Simulation summary

According to r²SCAN, La₂IrPd₃Sn₄ in No. 115 has a Pd 4d orbital occupancy per atom of 9.3, an occupied Pd 4d band center relative to the Fermi level of -3.50 eV, a Sn 5s orbital occupancy per atom of 1.4, an occupied Sn 5s band center relative to the Fermi level of -7.83 eV, a Sn 5p orbital occupancy per atom of 2.7 and an occupied Sn 5p band center relative to the Fermi level of -3.09 eV. According to r²SCAN+rVV10, InRhF₆ in No. 12 has a F 2p orbital occupancy per atom of 5.5 and a barycentre of the filled part of the F 2p band referenced to the valence band edge E_v of -4.32 eV. At the r²SCAN level, ZrGaGe in Cmcm shows a Ge 4s orbital occupancy per atom of 1.4, an occupied Ge 4s band center relative to the Fermi level of -8.67 eV, a Ge 4p orbital occupancy per atom of 2.7 and an occupied Ge 4p band center relative to the Fermi level of -3.17 eV. At the r²SCAN+rVV10 level, PaOBr in No. 12 shows a Br 4p orbital occupancy per atom of 5.2 and a barycentre of the filled part of the Br 4p band referenced to the valence band edge E_v of -4.81 eV. At the r²SCAN level, TaFeRuGe in No. 216 shows a Ta 5d orbital occupancy per atom of 3.9, an occupied Ta 5d band center relative to the Fermi level of -3.41 eV, a Fe 3d orbital occupancy per atom of 6.9, an occupied Fe 3d band center relative to the Fermi level of -2.13 eV, a Ru 4d orbital occupancy per atom of 7.5 and an occupied Ru 4d band center relative to the Fermi level of -3.19 eV. At the r²SCAN+rVV10 level, C₁₅H₂₁NO₃ in No. 4 shows a N 2p orbital occupancy per atom of 3.5 and a barycentre of the filled part of the N 2p band referenced to the valence band edge E_v of -3.84 eV. At the r²SCAN level, MgSnO3 in Pnma shows a Sn 5s orbital occupancy per atom of 0.6, a barycentre of the filled part of the Sn 5s band referenced to the valence band edge E_v of -6.31 eV, a Sn 5p orbital occupancy per atom of 0.9, a barycentre of the filled part of the Sn 5p band referenced to the valence band edge E_v of -3.64 eV, an O 2p orbital occupancy per atom of 5.2 and a barycentre of the filled part of the O 2p band referenced to the valence band edge E_v of -1.95 eV. At the r²SCAN level, BaZn₆Ga₁₂ in No. 166 shows a Ba 5p orbital occupancy per atom of 5.9, an occupied Ba 5p band center relative to the Fermi level of -14.15 eV, a Zn 3d orbital occupancy per atom of 9.9, an occupied Zn 3d band center relative to the Fermi level of -7.77 eV, a Ga 4s orbital occupancy per atom of 1.4 and an occupied Ga 4s band center relative to the Fermi level of -5.87 eV.